DFT results

FrKNaSb (space group P-3m1) by r²SCAN+rVV10 -> mean Bader basin volume (Fr) 49.4 Å³, mean Bader basin volume (K) 26.0 Å³, mean Bader basin volume (Na) 14.2 Å³, mean Bader basin volume (Sb) 76.4 Å³
Mg2CdSe3 (space group Cc) by r²SCAN+rVV10 -> mean Bader basin volume (Mg) 6.8 Å³, mean Bader basin volume (Cd) 22.0 Å³, mean Bader basin volume (Se) 41.7 Å³